{"compound": "trigonal MgBe₂P₂(112̄0) surface", "space_group": "P3̄m1", "system": "slab thickness = 7.3 Å", "method": "r²SCAN", "CBM depth below vacuum [eV]": 3.49}